## bixbyite In$_2$O$_3$, nitrogen–nitrogen defect pair (NO–NO), charge +1, spin 1/2, about C2 symmetry, nucleus: In with 5 O at 2.17 to 2.20 Å and 1 N at 2.28 Å, 2.28 Å from the atom with the most spin, mean of 2 alike
HSE06 results
remark: rough, as it's sensitive to the k-mesh; the isotropic part lacks core polarization
indium-115 isotropic HFC constant: -35.1 MHz
anisotropic ¹¹⁵In hyperfine interaction constant b (A∥ = a + 2b): 4.79 MHz

## InGaZnO$_4$ (indium gallium zinc oxide) (P2/m), sulfur atom occupying an oxygen lattice site (SO), Ga and Zn ordered in rows, charge +1, spin 1/2, on the O site with 2 Ga and 2 Zn at a mean 2.03 Å, about Cs symmetry, nucleus: In with 6 O at 2.14 to 2.24 Å, 4.64 Å from the atom with the most spin, mean of 2 alike
PBEsol on HSE06 geometries results
remark: this charge is never the stable one; the isotropic part lacks core polarization
indium-115 isotropic HFC constant: -22.3 MHz
anisotropic ¹¹⁵In hyperfine interaction constant b (A∥ = a + 2b): 0.85 MHz

## ZB InP, indium vacancy (VIn), charge -2, spin 1/2, about C3v symmetry, nucleus: In with 4 P at 2.56 Å, 4.79 Å from the atom with the most spin, mean of 3 alike
PBEsol on HSE06 geometries results
remark: the isotropic part lacks core polarization
indium-115 isotropic HFC constant: -14.1 MHz
anisotropic ¹¹⁵In hyperfine interaction constant b (A∥ = a + 2b): -0.33 MHz